{"compound": "amorphous InGaZnO₄ generated with a cooling rate of 270 K/ps", "system": "Ga atom (bonded to 4 O at 1.84 to 1.87 Å), defect-free, quenched sample 7", "method": "LAK on r²SCAN geometries", "remark": "such values missed their lab check; a learned potential made the glass", "⁷¹Ga quadrupole coupling C_Q (eQV_zz/h) [MHz]": 20.0}
{"compound": "dried a-SiO₂ slab with a free OH coverage of 1.4 nm⁻² and strained Si exposed at the surface", "system": "N atom (bonded to 2 C and Hf) of intact adsorbed HfCp(NMe2)3, coverage 0.69 per nm²", "method": "r²SCAN ΔSCF on r²SCAN+rVV10 geometries", "remark": "not checked against measurements; one small patch, and a learned potential made the glass; the surface is metastable, as it has a lower form; partly dissociated, with a bond stretched by over 18%", "binding-energy shift of the N 1s photoelectron line from that of N with 2 C and one Hf as bonded neighbours in the gaseous HfCp(NMe2)3 precursor [eV]": 1.59, "initial-state term of the nitrogen 1s core-level shift (CLS), taking nitrogen bonded to 2 C and Hf in an isolated (C₅H₅)Hf[N(CH₃)₂]₃ molecule as zero [eV]": 2.34, "final-state component of the N 1s CLS vs N bonded to 2 C and Hf in HfCp(NMe2)3(g) [eV]": -0.75}